First-principles data

Crystal & System & Method & Remark & Interlayer spacing between cation layers 1 and 2 (numbered from the positively polarized surface) [Å] & Interlayer spacing between cation layers 2 and 3 (numbered from the positively polarized surface) [Å] & Interlayer spacing between cation layers 3 and 4 (numbered from the positively polarized surface) [Å] & Interlayer spacing between cation layers 4 and 5 (numbered from the positively polarized surface) [Å] & Interlayer spacing between cation layers 5 and 6 (numbered from the positively polarized surface) [Å] & Interlayer spacing between cation layers 6 and 7 (numbered from the positively polarized surface) [Å] \\
\hline
unsupported 8-cation-layer (101) slab cleaved from ferroelectric o-Hf0.5Zr0.5O2 (Pca21) & polar axis c, Hf and Zr in alternate planes, with 1 × (3 O replaced by 2 N) on each face per 37 Å² cell, faces named by its polarization as cut & r²SCAN+rVV10 & not checked against measurements; the film left that phase as it relaxed, and what it became depends on the search & 1.474 & 1.939 & 1.929 & 1.930 & 1.934 & 1.935 \\